O interstitial near the amorphous SiO<sub>2</sub>/amorphous InGaZnO<sub>4</sub> interface, d = 3.0 Å from interface 2 into a-InGaZnO<sub>4</sub>, first shell: 1 In / 1 O (charge +1), 3 In (charge -2) by TASK (remark: one site in one model; the glass itself may hold the carrier; includes a wider rearrangement of the stack; the same calculation in HSE06 missed its lab check) => Fermi level above the amorphous InGaZnO<sub>4</sub> VBM at which charge states +1 and 0 have equal formation energy 0.50 eV